With DFT (r2SCAN), we obtain for Ba2AgAu3In4 [P-4m2] an energy width ΔE of the hyperbolic window of 0.00 eV and an interband ε_2 averaged over 800–2500 nm of 31.
Calculations on ScNi4Al3 [R-3m] with DFT (r2SCAN) yield an energy width ΔE of the hyperbolic window of 0.00 eV and an interband ε_2 averaged over 800–2500 nm of 20.
With DFT (r2SCAN), we obtain for Ba5Mg4Ag4 [I4/m] an energy width ΔE of the hyperbolic window of 0.00 eV and an interband ε_2 averaged over 800–2500 nm of 38.
Calculations on MgVRh [I4/mmm] with DFT (r2SCAN) yield an energy width ΔE of the hyperbolic window of 0.00 eV and an interband ε_2 averaged over 800–2500 nm of 40.
Calculations on Mg8Ru [I4/mmm] with DFT (r2SCAN) yield an energy width ΔE of the hyperbolic window of 0.00 eV and an interband ε_2 averaged over 800–2500 nm of 48.
Calculations on SmMg2Cu9 [P63/mmc] with DFT (r2SCAN) yield an energy width ΔE of the hyperbolic window of 0.00 eV and an interband ε_2 averaged over 800–2500 nm of 57.
With DFT (r2SCAN), we obtain for Mg14AlSb [Amm2] an energy width ΔE of the hyperbolic window of 0.00 eV and an interband ε_2 averaged over 800–2500 nm of 89.
With DFT (r2SCAN), we obtain for CrNi6Ga [P4/mmm] an energy width ΔE of the hyperbolic window of 0.00 eV and an interband ε_2 averaged over 800–2500 nm of 57.
With DFT (r2SCAN), we obtain for ScCu9Sn2 [R-3m] an energy width ΔE of the hyperbolic window of 0.00 eV and an interband ε_2 averaged over 800–2500 nm of 65.
With DFT (r2SCAN), we obtain for ordered LaCo2Ga0.5Al0.5 [P-3m1] an energy width ΔE of the hyperbolic window of 0.00 eV and an interband ε_2 averaged over 800–2500 nm of 34.
With DFT (r2SCAN), we obtain for YNi [Cmcm] an energy width ΔE of the hyperbolic window of 0.00 eV and an interband ε_2 averaged over 800–2500 nm of 32.
Calculations on Sc2Mg2PtCuZn2 [P-4m2] with DFT (r2SCAN) yield an energy width ΔE of the hyperbolic window of 0.00 eV and an interband ε_2 averaged over 800–2500 nm of 38.
Calculations on BaCuZn [P63/mmc] with DFT (r2SCAN) yield an energy width ΔE of the hyperbolic window of 0.00 eV and an interband ε_2 averaged over 800–2500 nm of 30.
Calculations on Y4CuAg [P4/mmm] with DFT (r2SCAN) yield an energy width ΔE of the hyperbolic window of 0.00 eV and an interband ε_2 averaged over 800–2500 nm of 36.
Calculations on LaCu2In2 [I4/mmm] with DFT (r2SCAN) yield an energy width ΔE of the hyperbolic window of 0.00 eV and an interband ε_2 averaged over 800–2500 nm of 28.
Calculations on CdBi2 [I4/mmm] with r2SCAN+rVV10 yield an energy width ΔE of the hyperbolic window of 0.00 eV and an interband ε_2 averaged over 800–2500 nm of 34.
With DFT (r2SCAN), we obtain for Ca12Rh5 [I4/m] an energy width ΔE of the hyperbolic window of 0.00 eV and an interband ε_2 averaged over 800–2500 nm of 31.
Calculations on Pd4Pt4Te [I4/mmm] with DFT (r2SCAN) yield an energy width ΔE of the hyperbolic window of 0.00 eV and an interband ε_2 averaged over 800–2500 nm of 77.
Calculations on VCoRh2 [P4/mmm] with DFT (r2SCAN) yield an energy width ΔE of the hyperbolic window of 0.00 eV and an interband ε_2 averaged over 800–2500 nm of 51.
With DFT (r2SCAN), we obtain for ordered ScPtIn1.5Ga0.5 [Cm] an energy width ΔE of the hyperbolic window of 0.00 eV and an interband ε_2 averaged over 800–2500 nm of 29.
Calculations on Mg14HfBi [P-6m2] with DFT (r2SCAN) yield an energy width ΔE of the hyperbolic window of 0.00 eV and an interband ε_2 averaged over 800–2500 nm of 70.
With DFT (r2SCAN), we obtain for La2Cu3Zn4Al [P-4m2] an energy width ΔE of the hyperbolic window of 0.00 eV and an interband ε_2 averaged over 800–2500 nm of 44.
With DFT (r2SCAN), we obtain for Sr2Ir3CuGa4 [P-4m2] an energy width ΔE of the hyperbolic window of 0.00 eV and an interband ε_2 averaged over 800–2500 nm of 41.
Calculations on Sc12Cu5In [Immm] with DFT (r2SCAN) yield an energy width ΔE of the hyperbolic window of 0.00 eV and an interband ε_2 averaged over 800–2500 nm of 42.